DFT results

formula	case	method	remark	solute binding energy at the most stable site relative to a substitutional site in bulk Cu, negative if bound [eV]
Sc at the Σ9 (221)[1-10] symmetric tilt grain boundary in fcc Cu	one solute atom per 0.77 nm²	RPBE	the same calculation in r2SCAN missed its lab check	-0.51